Computed values

AlGaS2I2 [Pc] was studied in PET-OMat-S+D3(BJ) (machine-learned potential), where its bulk modulus K equals 19 GPa.
BaSr3In4P4 [I4mm] was studied in PBEsol, where its bulk modulus K equals 38 GPa.
Within MACE-MPA-0 (machine-learned potential), Ti5CrRh4 [P4/mmm] is found to have a bulk modulus K of 179 GPa.
Within MACE-MPA-0 (machine-learned potential), Ti2MoWCo6Pt6 [I-42m] is found to have a bulk modulus K of 226 GPa.
Au6Cu5 [Immm] was studied in PBEsol, where its bulk modulus K equals 153 GPa.
Within PBEsol, CaSnSe2 [P4/mmm] is found to have a bulk modulus K of 54 GPa.
Within PBEsol, HfAu4Hg [C2/m] is found to have a bulk modulus K of 138 GPa.
Within MACE-MPA-0 (machine-learned potential), Ti3Ru3Ir2PtSn3 [Imm2] is found to have a bulk modulus K of 217 GPa.
Rh5Pt3 [P4/mmm] was studied in PBEsol, where its bulk modulus K equals 293 GPa.
Pu4Se3S [Pm-3m] was studied in PBEsol, where its bulk modulus K equals 79 GPa.
Ba2MgS2I2 [I4/mmm] was studied in MACE-MPA-0 (machine-learned potential), where its bulk modulus K equals 34 GPa.
La5PAs4 [Immm] was studied in PBEsol, where its bulk modulus K equals 72 GPa.
Na2TaVSe4 [P-6m2] was studied in MACE-MPA-0 (machine-learned potential), where its bulk modulus K equals 54 GPa.
Within PET-OMat-S+D3(BJ) (machine-learned potential), Hf2SeS3 [Pm] is found to have a bulk modulus K of 39 GPa.
Within PBEsol, GaAl2AsSb2 [Cm] is found to have a bulk modulus K of 59 GPa.
Within PET-OMAD-S (machine-learned potential), Sr2NiSbO6 [Fm-3m] is found to have a bulk modulus K of 154 GPa.